DFT results

tetragonal bismuth oxybromide (P4/nmm, No. 129), for T = 600 K | r2SCAN+rVV10 | third-order force as a percentage of the second-order force for classical thermal displacements: 22 | percentage contribution of four-phonon processes to the scattering of heat-carrying phonons: 19 | coherence contribution to lattice thermal conductivity in percent: 10
matlockite-type SrClF (P4/nmm), at 300 K | DFT (r2SCAN) | intragrain lattice thermal conductivity along a for a grain size of 100 nm: 3.2 W m-1 K-1 | b-axis κph within one 100 nm crystallite: 3.2 W m-1 K-1 | phonon thermal conductivity in the c direction inside one 100 nm grain: 1.7 W m-1 K-1
gadolinium pyrogermanate (Gd2Ge2O7) (P4_12_12, No. 92) | DFT (r2SCAN) | root-mean-square displacement of gadolinium along the c axis at 298 K: 0.069 Å | u_rms of Gd perpendicular to c at 298 K: 0.068 Å | root-mean-square displacement of germanium along the c axis at 298 K: 0.071 Å | u_rms of Ge perpendicular to c at 298 K: 0.064 Å | root-mean-square displacement of oxygen along the c axis at 298 K: 0.093 Å | u_rms of O perpendicular to c at 298 K: 0.094 Å
α-zirconium oxide phosphate, for T = 300 K | DFT (r2SCAN) | median speed of heat-carrying phonons along the lowest-κ direction: 2.0 km/s | median phonon lifetime (heat-carrying modes, minimum-κ direction): 12 ps